Computed values

Y₅Ge₃ [P6₃/mcm], La substitutional on Y (8-fold site), 1 out of 20
functional: optB88-vdW
remark: doubtful: it includes the strain energy of another functional's geometry
substitution energy: 0.5 eV

RhPCl₂, Te substitutional on P in a sheet, 1 out of 9
functional: LDA
remark: doubtful: it includes the strain energy of another functional's geometry
substitution energy: 1.8 eV

Ta₂GaC MAX phase [P6₃/mmc], Na substitutional on Ta, 1 out of 16
functional: PET-OMat-S (machine-learned potential)
substitution energy: 2.8 eV

Ni₂AgCuIn₈ [P422], Fe substitutional on Ni (site 2 of 2), 1 out of 4
functional: MACE-MPA-0 (machine-learned potential)
substitution energy: 0.9 eV

Cu2HgSnTe4 [I-42m], P substituting for Te, 1 in 16
functional: PBEsol
substitution energy: 0.4 eV

Na₂CaSnBr₆ [R3], Hg substitutional on Na (site 2 of 2), 1 out of 6
functional: PBEsol
substitution energy: 3.3 eV

FrCdCl3 [P63/mmc], Te substituting for Cl, 1 in 18
functional: r2SCAN
substitution energy: 3.0 eV

TiTaAl4 [I-4m2], Sn substituting for Al (next to 8 Al and 4 Ti), 1 in 16
functional: r2SCAN+SOC
remark: doubtful: it includes the strain energy of another functional's geometry
substitution energy: 1.1 eV

TaSiC₂ [P4̄m2], Nb substitutional on Ta, 1 out of 8
functional: PET-OMAD-S (machine-learned potential)
substitution energy: 0.2 eV

Hf₁₀VSnSb₄ [C2], W substitutional on Hf (6-fold site), 1 out of 20
functional: PBEsol
substitution energy: 1.1 eV

Ca₂ZrO₄ [Pbam], H substitutional on O (5-fold site), 1 out of 16
functional: r2SCAN
substitution energy: 6.3 eV

ilmenite-type ZnSnO₃ [R3̄], Ag substitutional on Sn, 1 out of 8
functional: HSE06
remark: doubtful: it includes the strain energy of another functional's geometry
substitution energy: 7.7 eV

Ni₃ZnC [Pm3̄m], Ga substitutional on Zn, 1 out of 8
functional: PBEsol
substitution energy: -0.3 eV

In₂GaP₃ [P2₁], Pb substitutional on In (site 2 of 2), 1 out of 8
functional: PBEsol
substitution energy: 1.5 eV

Ru₂CoNiAl₄ [P4/mmm], Pd substitutional on Ru (site 1 of 2), 1 out of 8
functional: PBEsol
substitution energy: -0.3 eV

CuO [P4₂/mmc], S substitutional on O, 1 out of 16
functional: r2SCAN
remark: doubtful: a missing or small moment may come from starting with too little spin, or none
substitution energy: 1.6 eV

Nb₃WMo₄ [P4/mmm], Ti substitutional on W, 1 out of 4
functional: r2SCAN+SOC
remark: doubtful: it includes the strain energy of another functional's geometry
substitution energy: -0.2 eV

L12 Ni₃Sn [Pm3̄m], Hf substitutional on Sn, 1 out of 8
functional: HSE06
remark: doubtful: it includes the strain energy of another functional's geometry
substitution energy: -1.3 eV

LuRhSn [P31m], Pt substitutional on Rh (next to 6 Lu and 3 Sn), 1 out of 9
functional: r2SCAN+SOC
remark: doubtful: it includes the strain energy of another functional's geometry
substitution energy: -0.8 eV

MgLaSn [P6₃/mmc], Bi substitutional on Sn, 1 out of 12
functional: r2SCAN
substitution energy: -0.1 eV

SrCuSi3 [I4mm], Ge substituting for Si (5-fold site), 1 in 27
functional: optB88-vdW
remark: doubtful: it includes the strain energy of another functional's geometry
substitution energy: 0.0 eV

triclinic BiTaO₄, Mo substitutional on Bi (site 2 of 2), 1 out of 4
functional: WC
remark: doubtful: it includes the strain energy of another functional's geometry
substitution energy: 0.7 eV

BaAu₃Si [P2₁/m], Pb substitutional on Si, 1 out of 6
functional: MACE-MPA-0 (machine-learned potential)
substitution energy: 1.0 eV

ZrHg [P4/mmm], Ta substitutional on Zr, 1 out of 16
functional: PET-OMat-S (machine-learned potential)
substitution energy: 1.2 eV